- HgZn5S5Se [No. 156]: WC volume 21 Å³ per atom
- Sb3S4 [P63/m]: HSEsol density of states within about 0.4 eV of the Fermi level 0.330 states/eV per atom